Computed values

| Formula | Space group | Case | Theory | Density of states within about 0.2 eV of the Fermi level [states/eV per atom] |
|---|---|---|---|---|
| MgIn2As2 | R-3m | - | DFT (PBEsol) | 0.114 |
| AuTlAsCl | #156 | pressure: 4 GPa | DFT-LDA | 0.686 |